Simulation summary

In experiments on WSi2 (I4/mmm), the formation enthalpy is -22 kcal/mol (C11 tetragonal).
Task: estimate the DFT-HSE06 result for tetragonal WSi2 [I4/mmm].
Answer: formation energy from the elements -0.37 eV per atom

Q: What does DFT-PBEsol give for yttrium gallium garnet (Y₃Ga₅O₁₂)?
A: The formation energy from the elements is -2.63 eV per atom.